Simulation summary

Calculations on the (110) surface of Cd3SeS2 (space group Cmc21) (18.8 Å film) with LDA (remark: doubtful: it includes the strain energy of another functional's geometry) yield a surface formation energy of 0.45 J m⁻².

With GGA-PBE, we obtain for a (010) slab of monoclinic MgCd3O4 (magnesium cadmium oxide) (space group Cm, monoclinic) (7.1 Å film) a surface formation energy of 0.78 J m⁻².

With GGA-PBEsol, we obtain for a (010) slab of monoclinic Ga3Al2As5 (gallium aluminum arsenide) (space group Cm, monoclinic) (6.0 Å film) a CBM depth below vacuum of 4.99 eV.

With vdW-DF-cx, we obtain for a N substitutional on C (site 4 of 4) in trigonal TiSi3C4 (space group P3m1, trigonal) (1 in 16) (remark: doubtful) a net spin magnetization integrated over the cell of 0.331 Bohr magnetons and a max. atomic spin moment ms of 0.077 Bohr magnetons.

With WC, we obtain for a monoclinic GaIn2PAs2(010) slab (space group Cm, monoclinic) (8.3 Å film) a calculated VBM–CBM gap of 1.22 eV.

With r²SCAN, we obtain for a C11b tungsten silicide(001) slab (3.9 Å film) a workfunction of 4.51 eV. Experiment gives WSi2 (I4/mmm) a work function of 4.7 eV (approximate mid-value of reported values).

Calculations on monoclinic HfBaGe2Cl (space group Cc, monoclinic) with GGA-PBEsol yield a lattice parameter a of 16.27 Å, a unit-cell edge length b of 5.374 Å, a lattice constant c of 6.048 Å and a β angle of the conventional unit cell of 102.9 degrees.

With GGA-PBE, we obtain for orthorhombic Ba2ScTaO6 (barium scandium tantalum oxide) (space group Amm2, orthorhombic) a polycrystalline shear modulus in the Voigt-Reuss-Hill approximation of 73.16 GPa and an E_VRH of 181.9 GPa.

Calculations on a sheet of tetragonal Ge2CO2 (space group I-4m2, tetragonal) (4 layers) with LAK yield a CBM depth below vacuum of 5.81 eV.

Calculations on a sheet of rhombohedral In2SeS (space group R3m, rhombohedral) (1 layer) with r²SCAN (remark: doubtful) yield a valence band maximum below the vacuum level of 6.41 eV.

With GGA-PBE, we obtain for a neutral Cu-on-Ga antisite in Cu3Ga (space group P63/mmc) (24-atom cell) (remark: doubtful) a N(E) within ~0.4 eV of EF of 0.314 states/eV per atom.

Calculations on rhombohedral TiMoC2 (titanium molybdenum carbide) (space group R-3m, rhombohedral) with SevenNet-0 (machine-learned potential) yield an atomic volume of 10.3 A^3/atom.